Simulation summary

Task: estimate the LDA result for InTi2C in No. 160.
Answer: density of electronic states g(E) within roughly 0.2 eV on either side of the Fermi level 0.317 states/eV per atom and Fermi-surface average of vF 4.329 10⁵ m/s

Task: estimate the r2SCAN+rVV10 result for Sr2Fe2OS2Cl2 in I4/mmm (-1% uniaxial strain along [001]).
Answer: density of electronic states g(E) within roughly 0.2 eV on either side of the Fermi level 0.337 states/eV per atom, spin polarization near EF -98.86 % and maximum local spin moment 3.573 μ_B

Q: What does AM05 give for Ba2HfTiRh2P4 in No. 21?
A: The density of electronic states g(E) within roughly 0.2 eV on either side of the Fermi level is 0.421 states/eV per atom.

Q: What does vdW-DF give for LaRuIrB2 in No. 119?
A: The density of electronic states g(E) within roughly 0.2 eV on either side of the Fermi level is 0.282 states/eV per atom.

Task: estimate the LDA (VWN) result for Zn2Sb in No. 194 (in the Au2Sb lattice).
Answer: density of electronic states g(E) within roughly 0.2 eV on either side of the Fermi level 0.427 states/eV per atom

Task: estimate the BEEF-vdW result for Zr2AlC MAX phase.
Answer: density of electronic states g(E) within roughly 0.2 eV on either side of the Fermi level 0.338 states/eV per atom

Q: What does revTPSS give for Ti3MoAl2 in P-3m1?
A: The density of electronic states g(E) within roughly 0.2 eV on either side of the Fermi level is 0.439 states/eV per atom.

Q: What does r2SCAN give for HfCu in No. 129 (in the HfPd lattice)?
A: The density of electronic states g(E) within roughly 0.2 eV on either side of the Fermi level is 0.539 states/eV per atom and the Fermi-surface average of vF is 4.408 10⁵ m/s.